Relaxed structures from a DFT study of Ni(CH2CHCH2)2 adsorbed on Ni-terminated δ-Ni2Si(100) (axes b < a < c) precovered with 5.7 Cl per nm²

They can include metastable forms and reference structures, such as a clean host or a free molecule. Learned potentials proposed many of the starting structures, and made any amorphous part.

A slab (C6Cl6H10Ni49Si24), relaxed in rev-vdW-DF2 with the first 32 atoms held:
95
Lattice="10.2355 0 0 -0.551 10.2207 0 0 0 27.5" pbc="T T F"
Ni 0.311 1.679 6
Ni 7.85 4.234 6
Ni 5.154 6.789 6
Ni 2.457 9.344 6
Ni 4.737 0.949 6.646
Ni 2.041 3.504 6.646
Ni 9.58 6.059 6.646
Ni 6.883 8.614 6.646
Si 9.008 0.055 6.872
Si 6.311 2.61 6.872
Si 3.615 5.165 6.872
Si 0.918 7.72 6.872
Si 2.542 1.332 7.232
Si -0.155 3.887 7.232
Si 7.384 6.443 7.232
Si 4.687 8.998 7.232
Ni 8.507 2.226 7.459
Ni 5.81 4.782 7.459
Ni 3.114 7.337 7.459
Ni 0.417 9.892 7.459
Ni 6.777 0.401 8.104
Ni 4.081 2.956 8.104
Ni 1.384 5.511 8.104
Ni 8.923 8.067 8.104
Ni 0.762 2.154 8.508
Ni 8.3 4.709 8.508
Ni 5.604 7.264 8.508
Ni 2.907 9.819 8.508
Ni 9.268 0.329 9.154
Ni 6.571 2.884 9.154
Ni 3.874 5.439 9.154
Ni 1.178 7.994 9.154
Si 4.999 1.212 9.293
Si 2.294 3.771 9.259
Si 9.822 6.324 9.272
Si 7.134 8.878 9.3
Si 6.059 5.039 9.726
Si 8.721 2.501 9.774
Si 3.374 7.579 9.785
Si 0.669 10.167 9.768
Ni 2.814 1.612 9.881
Ni 0.079 4.141 9.878
Ni 7.618 6.689 9.922
Ni 4.942 9.245 9.902
Ni 1.814 5.936 10.537
Ni 9.331 8.515 10.518
Ni 7.171 0.889 10.58
Ni 4.58 3.414 10.648
Ni 0.29 1.721 11.049
Ni 2.495 9.364 11.04
Ni 5.193 6.743 11.11
Ni 7.761 4.233 11.159
Ni 4.754 0.875 11.528
Ni 1.99 3.496 11.48
Ni 9.539 6.019 11.506
Ni 6.857 8.591 11.552
Si 8.954 0.028 11.843
Si 0.879 7.673 11.814
Si 3.556 5.077 11.978
Si 2.482 1.282 12.14
Si 6.198 2.553 12.163
Si 10.014 3.856 12.209
Si 4.652 8.917 12.249
Si 7.343 6.387 12.277
Ni 3.06 7.283 12.335
Ni 0.376 9.862 12.301
Ni 8.457 2.18 12.443
Ni 5.7 4.737 12.65
Ni 3.911 2.811 13.002
Ni 1.375 5.525 12.979
Ni 9.019 8.097 12.951
Ni 6.828 0.489 13.091
H 9.127 1.769 14.241
C 2.666 1.741 14.315
H 1.596 1.978 14.338
Cl 7.959 6.859 14.425
Cl 5.127 9.209 14.444
H 2.888 0.688 14.531
C 8.227 1.149 14.481
Ni 5.982 2.958 14.513
Cl 0.249 4.252 14.471
Cl 2.499 6.855 14.483
Cl 0.076 9.332 14.47
H 8.584 0.143 14.731
Cl 5.459 5.169 14.83
C 3.49 2.685 15.033
H 3.097 3.69 15.22
H 8.206 3.788 15.424
C 7.419 1.766 15.527
C 4.604 2.238 15.794
H 4.737 1.155 15.869
C 7.482 3.113 15.883
H 6.888 1.072 16.183
H 4.856 2.801 16.698
H 7.051 3.448 16.827

A slab (C6Cl6H10Ni49Si24), relaxed in rev-vdW-DF2 with the first 32 atoms held:
95
Lattice="10.2355 0 0 -0.551 10.2207 0 0 0 27.5" pbc="T T F"
Ni 0.311 1.679 6
Ni 7.85 4.234 6
Ni 5.154 6.789 6
Ni 2.457 9.344 6
Ni 4.737 0.949 6.646
Ni 2.041 3.504 6.646
Ni 9.58 6.059 6.646
Ni 6.883 8.614 6.646
Si 9.008 0.055 6.872
Si 6.311 2.61 6.872
Si 3.615 5.165 6.872
Si 0.918 7.72 6.872
Si 2.542 1.332 7.232
Si -0.155 3.887 7.232
Si 7.384 6.443 7.232
Si 4.687 8.998 7.232
Ni 8.507 2.226 7.459
Ni 5.81 4.782 7.459
Ni 3.114 7.337 7.459
Ni 0.417 9.892 7.459
Ni 6.777 0.401 8.104
Ni 4.081 2.956 8.104
Ni 1.384 5.511 8.104
Ni 8.923 8.067 8.104
Ni 0.762 2.154 8.508
Ni 8.3 4.709 8.508
Ni 5.604 7.264 8.508
Ni 2.907 9.819 8.508
Ni 9.268 0.329 9.154
Ni 6.571 2.884 9.154
Ni 3.874 5.439 9.154
Ni 1.178 7.994 9.154
Si 4.983 1.216 9.29
Si 2.287 3.769 9.286
Si 9.831 6.32 9.288
Si 7.135 8.874 9.281
Si 8.754 2.488 9.753
Si 6.061 5.029 9.781
Si 3.366 7.603 9.765
Si 0.653 10.156 9.781
Ni 2.776 1.593 9.896
Ni 0.09 4.147 9.913
Ni 7.63 6.691 9.895
Ni 4.936 9.26 9.884
Ni 7.203 0.845 10.551
Ni 4.502 3.406 10.556
Ni 1.827 5.978 10.566
Ni 9.355 8.505 10.553
Ni 0.322 1.724 11.091
Ni 7.893 4.245 11.088
Ni 5.169 6.798 11.058
Ni 2.471 9.358 11.057
Ni 4.671 0.946 11.528
Ni 2.017 3.512 11.531
Ni 9.577 6.039 11.534
Ni 6.887 8.55 11.519
Si 8.957 0.003 11.892
Si 6.269 2.544 11.898
Si 3.584 5.152 11.914
Si 0.902 7.686 11.913
Si 2.481 1.322 12.244
Si 4.683 8.983 12.18
Si -0.189 3.858 12.272
Si 7.365 6.394 12.252
Ni 8.454 2.159 12.425
Ni 5.785 4.732 12.362
Ni 0.375 9.861 12.361
Ni 3.118 7.345 12.458
Ni 6.726 0.343 12.916
Ni 4.052 3.018 13.004
Ni 1.43 5.577 13.02
Ni 8.959 8.071 13.008
Cl 2.804 1.778 14.455
C 8.333 1.868 14.533
H 7.791 2.843 14.499
Cl 0.199 4.366 14.478
Cl 7.703 6.844 14.462
Cl -0.047 9.324 14.535
Cl 5.378 4.161 14.551
Cl 2.679 6.807 14.575
H 5.498 1.384 14.749
C 7.613 0.623 14.76
H 9.393 1.884 14.796
C 6.185 0.55 14.94
H 7.662 9.973 15.038
H 5.198 9.863 15.358
Ni 7.095 1.977 16.197
H 8.362 4.19 17.106
C 8.012 3.222 17.471
H 5.931 3.848 17.577
C 6.641 3.038 17.769
C 6.167 1.717 17.946
H 8.774 2.574 17.914
H 5.093 1.526 17.96
H 6.792 0.958 18.429

A slab (C6Cl6H10Ni49Si24), relaxed in rev-vdW-DF2 with the first 32 atoms held:
95
Lattice="10.2355 0 0 -0.551 10.2207 0 0 0 27.5" pbc="T T F"
Ni 0.311 1.679 6
Ni 7.85 4.234 6
Ni 5.154 6.789 6
Ni 2.457 9.344 6
Ni 4.737 0.949 6.646
Ni 2.041 3.504 6.646
Ni 9.58 6.059 6.646
Ni 6.883 8.614 6.646
Si 9.008 0.055 6.872
Si 6.311 2.61 6.872
Si 3.615 5.165 6.872
Si 0.918 7.72 6.872
Si 2.542 1.332 7.232
Si -0.155 3.887 7.232
Si 7.384 6.443 7.232
Si 4.687 8.998 7.232
Ni 8.507 2.226 7.459
Ni 5.81 4.782 7.459
Ni 3.114 7.337 7.459
Ni 0.417 9.892 7.459
Ni 6.777 0.401 8.104
Ni 4.081 2.956 8.104
Ni 1.384 5.511 8.104
Ni 8.923 8.067 8.104
Ni 0.762 2.154 8.508
Ni 8.3 4.709 8.508
Ni 5.604 7.264 8.508
Ni 2.907 9.819 8.508
Ni 9.268 0.329 9.154
Ni 6.571 2.884 9.154
Ni 3.874 5.439 9.154
Ni 1.178 7.994 9.154
Si 4.992 1.21 9.291
Si 2.293 3.768 9.286
Si 9.826 6.33 9.292
Si 7.134 8.879 9.295
Si 8.749 2.494 9.776
Si 6.054 5.052 9.764
Si 3.367 7.592 9.771
Si 0.672 10.15 9.771
Ni 2.79 1.588 9.89
Ni 0.088 4.15 9.878
Ni 7.629 6.707 9.911
Ni 4.936 9.255 9.909
Ni 4.514 3.405 10.528
Ni 1.803 5.965 10.537
Ni 7.227 0.86 10.574
Ni 9.36 8.543 10.579
Ni 0.307 1.672 11.053
Ni 7.845 4.261 11.075
Ni 5.182 6.814 11.102
Ni 2.476 9.344 11.074
Ni 4.742 0.897 11.534
Ni 1.997 3.459 11.523
Ni 9.529 6.064 11.538
Ni 6.877 8.607 11.543
Si 8.983 0.029 11.95
Si 6.267 2.561 11.92
Si 3.546 5.089 11.92
Si 0.87 7.678 11.93
Si 2.553 1.308 12.203
Si -0.182 3.896 12.178
Si 7.334 6.418 12.273
Si 4.664 8.946 12.269
Ni 8.492 2.229 12.44
Ni 5.754 4.734 12.391
Ni 3.071 7.277 12.373
Ni 0.419 9.883 12.456
Ni 4.054 2.924 12.934
Ni 6.805 0.434 13.027
Ni 1.353 5.476 12.956
Ni 8.957 8.101 13.036
Cl 5.021 9.359 14.447
H 0.586 2.103 14.469
Cl 5.158 4.061 14.508
Cl 2.454 6.678 14.496
Cl 7.73 6.8 14.456
Cl 7.979 1.7 14.565
Cl -0.088 9.369 14.579
C 1.083 2.764 15.188
H 9.651 4.169 15.207
H 2.585 1.268 15.649
C 0.386 3.914 15.638
C 2.184 2.25 15.908
H 0.917 4.733 16.134
H 2.87 2.922 16.434
Ni 0.494 2.436 17.023
H 8.381 2.008 17.541
H 0.036 0.154 17.752
C 9.061 2.624 18.138
C 0.57 0.91 18.338
H 8.667 3.591 18.45
H 1.498 0.577 18.802
C 10.124 2.034 18.858
H 0.372 2.615 19.652

A slab (C6Cl6H10Ni49Si24), relaxed in rev-vdW-DF2 with the first 32 atoms held:
95
Lattice="10.2355 0 0 -0.551 10.2207 0 0 0 27.5" pbc="T T F"
Ni 0.311 1.679 6
Ni 7.85 4.234 6
Ni 5.154 6.789 6
Ni 2.457 9.344 6
Ni 4.737 0.949 6.646
Ni 2.041 3.504 6.646
Ni 9.58 6.059 6.646
Ni 6.883 8.614 6.646
Si 9.008 0.055 6.872
Si 6.311 2.61 6.872
Si 3.615 5.165 6.872
Si 0.918 7.72 6.872
Si 2.542 1.332 7.232
Si -0.155 3.887 7.232
Si 7.384 6.443 7.232
Si 4.687 8.998 7.232
Ni 8.507 2.226 7.459
Ni 5.81 4.782 7.459
Ni 3.114 7.337 7.459
Ni 0.417 9.892 7.459
Ni 6.777 0.401 8.104
Ni 4.081 2.956 8.104
Ni 1.384 5.511 8.104
Ni 8.923 8.067 8.104
Ni 0.762 2.154 8.508
Ni 8.3 4.709 8.508
Ni 5.604 7.264 8.508
Ni 2.907 9.819 8.508
Ni 9.268 0.329 9.154
Ni 6.571 2.884 9.154
Ni 3.874 5.439 9.154
Ni 1.178 7.994 9.154
Si 5.003 1.222 9.298
Si 2.285 3.782 9.322
Si 9.827 6.324 9.311
Si 7.141 8.886 9.311
Si 8.759 2.492 9.692
Si 6.069 5.014 9.807
Si 3.363 7.589 9.771
Si 0.651 10.156 9.786
Ni 2.786 1.599 9.865
Ni 7.626 6.699 9.925
Ni 4.956 9.282 9.882
Ni 0.068 4.138 9.958
Ni 1.79 5.937 10.54
Ni 4.526 3.363 10.584
Ni 9.312 8.567 10.593
Ni 7.3 0.926 10.689
Ni 0.209 1.67 11.05
Ni 5.22 6.856 11.013
Ni 2.529 9.403 11.007
Ni 7.92 4.108 11.139
Ni 4.821 0.912 11.54
Ni 9.511 6.048 11.549
Ni 1.981 3.474 11.56
Ni 6.833 8.682 11.56
Si 3.549 5.077 11.933
Si 0.853 7.712 11.863
Si 8.962 0.031 12.142
Si 2.655 1.299 12.133
Si 6.318 2.561 12.137
Ni 3.062 7.268 12.246
Si 4.617 8.93 12.209
Si -0.172 3.882 12.348
Ni 5.757 4.756 12.272
Si 7.357 6.528 12.268
Ni 0.43 9.877 12.333
Ni 8.6 2.185 12.851
Ni 4.078 2.954 12.985
Ni 1.287 5.631 13.004
Ni 8.898 8.119 13
Ni 6.78 0.486 13.18
Ni 1.026 2.113 13.491
Cl 6.528 5.803 14.177
Cl 2.761 6.701 14.431
Cl 4.909 9.197 14.359
Cl 1.115 10.1 14.441
Cl 9.921 5.299 14.507
C 8.045 2.324 14.834
C 9.453 2.136 14.883
H 7.655 3.349 14.88
C 4.506 3.536 14.893
C 7.164 1.217 15.023
C 3.541 2.527 14.997
H 4.205 4.579 15.012
C 2.13 2.822 15.098
H 5.544 3.315 15.132
Cl 8.448 8.384 15.071
H 9.779 1.143 15.213
H 3.851 1.489 15.167
H 1.889 3.887 15.181
H 9.989 3.007 15.259
H 7.623 0.314 15.444
H 6.162 1.434 15.403
H 1.61 2.192 15.828

A slab (Cl6Ni48Si24), relaxed in rev-vdW-DF2 with the first 32 atoms held:
78
Lattice="10.2355 0 0 -0.551 10.2207 0 0 0 27.5" pbc="T T F"
Ni 0.311 1.679 6
Ni 7.85 4.234 6
Ni 5.154 6.789 6
Ni 2.457 9.344 6
Ni 4.737 0.949 6.646
Ni 2.041 3.504 6.646
Ni 9.58 6.059 6.646
Ni 6.883 8.614 6.646
Si 9.008 0.055 6.872
Si 6.311 2.61 6.872
Si 3.615 5.165 6.872
Si 0.918 7.72 6.872
Si 2.542 1.332 7.232
Si -0.155 3.887 7.232
Si 7.384 6.443 7.232
Si 4.687 8.998 7.232
Ni 8.507 2.226 7.459
Ni 5.81 4.782 7.459
Ni 3.114 7.337 7.459
Ni 0.417 9.892 7.459
Ni 6.777 0.401 8.104
Ni 4.081 2.956 8.104
Ni 1.384 5.511 8.104
Ni 8.923 8.067 8.104
Ni 0.762 2.154 8.508
Ni 8.3 4.709 8.508
Ni 5.604 7.264 8.508
Ni 2.907 9.819 8.508
Ni 9.268 0.329 9.154
Ni 6.571 2.884 9.154
Ni 3.874 5.439 9.154
Ni 1.178 7.994 9.154
Si 4.991 1.207 9.301
Si 2.291 3.767 9.289
Si 9.827 6.327 9.29
Si 7.132 8.88 9.3
Si 8.745 2.487 9.764
Si 6.059 5.044 9.756
Si 3.361 7.586 9.775
Si 0.666 10.153 9.763
Ni 2.785 1.592 9.895
Ni 0.085 4.146 9.903
Ni 7.633 6.703 9.907
Ni 4.926 9.243 9.922
Ni 7.183 0.819 10.519
Ni 4.539 3.394 10.538
Ni 1.801 5.97 10.563
Ni 9.351 8.566 10.591
Ni 0.365 1.678 11.059
Ni 7.846 4.317 11.092
Ni 5.18 6.787 11.096
Ni 2.454 9.34 11.065
Ni 4.697 0.893 11.535
Ni 1.991 3.502 11.527
Ni 9.565 6.061 11.532
Ni 6.883 8.566 11.538
Si 3.57 5.106 11.902
Si 0.875 7.698 11.931
Si 8.968 0.016 12.021
Si 6.252 2.534 12.001
Ni 8.473 2.203 12.146
Si 2.526 1.335 12.216
Si -0.203 3.871 12.255
Si 7.351 6.402 12.273
Si 4.648 8.922 12.263
Ni 5.755 4.724 12.437
Ni 3.073 7.284 12.404
Ni 0.422 9.891 12.492
Ni 6.781 0.392 12.874
Ni 4.04 2.932 12.931
Ni 1.392 5.521 13.025
Ni 8.969 8.093 13.046
Cl 0.135 4.191 14.429
Cl 7.731 6.787 14.439
Cl 5.154 9.447 14.435
Cl 5.093 4.046 14.538
Cl 2.58 6.777 14.529
Cl -0.094 9.352 14.593
